Computed values

With ωB97X-D3(BJ), we obtain for gaseous Mo(CO)4(PF3)⁺ (doublet, cation of: tetracarbonyl(trifluorophosphine)molybdenum) an E_ZPE of 1.180 eV.

With HSE06 on r2SCAN geometries, we obtain for an O atom (bonded to 3 In and 1 Ga at 1.82 to 2.43 Å) in amorphous InGaZnO4 quenched at 3 K/ps (pristine structure from quench run 4) (remark: such values missed their lab check; a learned potential made the glass) a ¹⁷O quadrupole coupling C_Q (eQV_zz/h) of 4.42 MHz.

With rev-vdW-DF2//r2SCAN+rVV10, we obtain for an inhibitor layer of diethyl sulfide (bound by Et2S → C2H5S* + C2H5*) on bare Mo(110) (1.54 nm² cell) (remark: r2SCAN+rVV10 missed its lab check on layers' densities and losses) a differential reaction energy per molecule between coverages of 0 and 0.7 nm⁻² of -3.54 eV, a differential reaction energy per molecule between coverages of 0.7 and 1.3 nm⁻² of -3.39 eV, a differential reaction energy per molecule between coverages of 1.3 and 2 nm⁻² of -3.09 eV, a differential reaction energy per molecule between coverages of 2 and 2.6 nm⁻² of -2.64 eV and a differential reaction energy per molecule between coverages of 2.6 and 3.3 nm⁻² of -1.04 eV.

Calculations on an O vacancy complexed with a Nb dopant on a Hf site in monoclinic HfO2 (O site surrounded by 3 Hf atoms averaging 2.08 Å away, m_tot(q = +2) = 1 μB, m_tot(q = +1) = 0 μB) with DD-r2SCAN yield a trap level E_t − E_v (2+/1+) of 4.03 eV and a trap depth E_c − E_t (2+/1+) of 2.55 eV.

Calculations on the reaction 2 Ru(dmbd)(CO)3(g) + 6 SiH3Cl(g) → Ru2Si3(s) + 3 SiCl2(g) + 6 C2H2(g) + 6 CO(g) + 13 H2(g) (dmbd: 2,3-dimethylbutadiene) with CCSD(T) with measured sublimation enthalpies and rev-vdW-DF2's formation energy of the solid yield a heat of reaction at 298 K (ΔH) of 17.63 eV.

With binary-encounter-Bethe (BEB) theory on Hartree-Fock orbitals with an ωB97M-V threshold, we obtain for gaseous TeH(tBu) (name: (tert-butyl)hydridotellurium) (remark: not checked against measurements) a peak total electron-impact ionisation cross-section of 16.2 Å² and an electron kinetic energy at the ionisation cross-section peak (E_peak) of 66 eV.

Calculations on H in an interstitial position complexed with an O vacancy in α-Al2O3 (charge -1, atom: Al with 1 H at 1.78 Å and 4 O at 1.92 to 2.14 Å, 1.4 Å from the defect) with r²SCAN yield a net Bader charge on Al in the ground state of 1.34 e and a change in Al Bader charge relative to the perfect crystal of -1.17 e.

Calculations on the (43-73) twin boundary of hexagonal close-packed Ru with GGA-PBEsol (remark: not checked against measurements; a lower structure may exist; may depend on the cell's size) yield a W_sep of 5.56 J m-2.